First-principles data

Task: estimate the transition-state theory on rev-vdW-DF2//r²SCAN+rVV10 (no better than guessing on published processes) result for the initial uptake of tricarbonyl(trimethylenemethane)ruthenium with no inhibitor on clean iridium (111) versus OH-terminated amorphous SiO2 (4.1 OH/nm²) (partial pressure of the precursor: 10 Pa) (remark: this method missed its lab check on sticking probabilities; first steps on ideal surfaces, not a film's selectivity; one patch of a glass that a learned potential made; the reference surface relaxed to a lower form; the slab has a lower form; this approach missed its lab check on selectivity; uptake on Ir(111) may be too high).
Answer: log10[uptake rate on Ir(111) / uptake rate on SiO2] at 150 °C 8.7